First-principles data

amorphous InGaZnO4 of low density (5.53 g/cm³), 11 non-hydroxyl O atoms (those within 4 Å of the defect) at interstitial H (charge +1; as a hydroxyl; nearest metals Zn at 2.4 Å, In at 2.6 Å, In at 2.7 Å, Ga at 2.9 Å and In at 3.4 Å)
functional: r2SCAN
remark: not checked against measurements; a learned potential made the glass; includes a lasting rearrangement of the glass; without the cell's charged background, about 0.2 eV higher per unit of positive charge
average initial-state O 1s BE shift vs. the same atoms in the defect-free cell: -0.02 eV

the gas-phase reaction Ge(NMe2)3(OH) → Ge(NMe2)2(OH) + NMe2
functional: ωB97M-V//PBE0-D3(BJ)
remark: not checked against measurements
bond strength as the dissociation enthalpy at T = 298 K: 306.4 kJ/mol
ΔG (298 K, 1 bar): 247 kJ/mol
ΔG (500 K, 1 bar): 205 kJ/mol
ΔG (700 K, 1 bar): 164 kJ/mol

CH3CH2CH_ad → CH3CH2C_ad + H_ad on TiSi2(021) (C49 phase, Si termination, axes b > c > a)
functional: optB88-vdW//rev-vdW-DF2
remark: the same calculation in rev-vdW-DF2 missed its lab check
intrinsic activation energy of the surface step, from the adsorbed reactant: 0.72 eV

N vacancy in the near-interface region of Si3N4 on polar-face GaN, 1.4 Å into the GaN from interface 1, the Ga face, (0001), of GaN against Si3N4, total charge +2, reaction: H in the N vacancy → the vacancy + H on a nearby anion
functional: r2SCAN
remark: one path at one site in one model; not checked against measurements
ETS − EIS: 2.30 eV
barrier height for the reverse reaction: 1.34 eV
EFS − EIS: 0.96 eV